At the PET-OMAD-S (machine-learned potential) level, rhombohedral Zn$_{5}$Se$_{2}$Te$_{3}$ [R3m, rhombohedral] shows a lowest optical phonon at the zone centre (negative if imaginary) of 29.95 cm⁻¹.

According to PET-OMat-S (machine-learned potential), rhombohedral Hf$_{4}$VN$_{5}$ [R-3m, rhombohedral] has a lowest optical phonon at the zone centre (negative if imaginary) of 79.14 cm⁻¹.

According to DFT (PBEsol), tetragonal Th$_{2}$In [I4/mcm, tetragonal] has a lowest optical phonon at the zone centre (negative if imaginary) of 61.77 cm⁻¹.

At the DFT (PBEsol) level, tetragonal Ni$_{2}$Si [I4/mmm, tetragonal] shows a lowest optical phonon at the zone centre (negative if imaginary) of 217.6 cm⁻¹.

At the MACE-MPA-0 (machine-learned potential) level, tetragonal SrPbTi$_{2}$O$_{6}$ [P4mm, tetragonal] shows a lowest optical phonon at the zone centre (negative if imaginary) of -78.27 cm⁻¹.

According to DFT (PBE), tetragonal SnO$_{2}$ [P4$_{2}$/nmc, tetragonal] has a lowest optical phonon at the zone centre (negative if imaginary) of 94.09 cm⁻¹.

At the DFT (PBE) level, cubic MgYAuPb [F-43m, cubic] (remark: doubtful: the k-mesh, or the interpolation on it, may be too coarse) shows a lowest optical phonon at the zone centre (negative if imaginary) of 42.34 cm⁻¹.

According to PET-OMat-S (machine-learned potential), monoclinic Ti$_{3}$MoSi$_{3}$Ge [Pm, monoclinic] has a lowest optical phonon at the zone centre (negative if imaginary) of 126.1 cm⁻¹.

According to PET-OMAD-S (machine-learned potential), ScGaN2 [R-3m] (on the lattice of ScAlN2) has a lowest optical phonon at the zone centre (negative if imaginary) of 165.7 cm⁻¹.

At the DFT (PBEsol) level, trigonal ZnSiN$_{2}$ [P3m1, trigonal] (uniaxial [1-100] strain of -1.6%) shows a lowest optical phonon at the zone centre (negative if imaginary) of 159.9 cm⁻¹.

At the RPBE level, Al2PAs [P-4m2] shows a lowest optical phonon at the zone centre (negative if imaginary) of 123.6 cm⁻¹.

At the PET-MAD-S 1.6+D3(BJ) (machine-learned potential) level, Al10P8SbAs [Pm] shows a lowest optical phonon at the zone centre (negative if imaginary) of 53.33 cm⁻¹.